amorphous In-Ga-Zn oxide (In:Ga:Zn = 2:3:1), Zn atom (bonded to 5 O; 2.32 Å from the defect) at interstitial H (charge +1; as a hydroxyl; nearest metals Zn at 2.3 Å, Zn at 2.4 Å, Ga at 2.4 Å, Ga at 2.5 Å and In at 3.0 Å) by DFT-r2SCAN (remark: such values missed their lab check; a learned potential made the glass) → nuclear quadrupole coupling constant C_Q of ⁶⁷Zn 16.0 MHz, quadrupolar asymmetry parameter η_Q 0.32